1. C7H8N2O in C2/c: r2SCAN+rVV10 mean Bader charge (C) 0.41 e, mean Bader charge (H) 0.13 e, mean Bader charge (O) -1.25 e, mean Bader charge (N) -1.35 e
2. CeEuNbO6Sr in P-1: r2SCAN+U mean Bader charge (Sr) 1.61 e, mean Bader charge (Ce) 2.06 e, mean Bader charge (Eu) 1.65 e, mean Bader charge (Nb) 2.83 e, mean Bader charge (O) -1.36 e
3. La3Mg2Al7 in R-3m: DFT-r2SCAN mean Bader charge (La) 1.11 e, mean Bader charge (Mg) 1.40 e, mean Bader charge (Al) -0.88 e
4. BiMnRbSe3 in P21/m: r2SCAN+rVV10 mean Bader charge (Rb) 0.81 e, mean Bader charge (Bi) 1.16 e, mean Bader charge (Mn) 1.03 e, mean Bader charge (Se) -1.00 e
5. C28H24N4O14S6 in P-1: r2SCAN+rVV10 mean Bader charge (C) 0.08 e, mean Bader charge (H) 0.20 e, mean Bader charge (O) -0.82 e, mean Bader charge (N) 0.35 e, mean Bader charge (S) 0.54 e
6. AgVZr2 in P4/mmm: DFT-r2SCAN mean Bader charge (Zr) 0.84 e, mean Bader charge (V) -0.54 e, mean Bader charge (Ag) -1.15 e
7. AgKO6P2 in P21/c: DFT-r2SCAN mean Bader charge (K) 0.90 e, mean Bader charge (Ag) 0.73 e, mean Bader charge (P) 3.85 e, mean Bader charge (O) -1.56 e
8. BaMn8O16 in P2/c: r2SCAN+U mean Bader charge (Ba) 1.72 e, mean Bader charge (Mn) 1.98 e, mean Bader charge (O) -1.10 e